First-principles data

With a learned potential, harmonic, on a structure that the potential relaxed and DFT didn't, we obtain for W2B [I4/mcm, tetragonal] a frequency of the softest zone-centre optic mode with a machine-learning interatomic potential (negative when imaginary) of -52 1/cm, an ω_max(Γ) (MLIP, no LO-TO splitting) of 581 1/cm, a phonon ω_min over cell-doubling q (ML potential, < 0 if imaginary) of 102 1/cm, a MLIP minimum phonon frequency ω_min (negative if imaginary, otherwise 0) of -52 1/cm and a maximum phonon frequency (machine-learning potential) of 581 1/cm. With GGA-PBEsol, we obtain for the (111) surface of Nb6AlSb [Pm-3] a work function φ of 3.78 eV.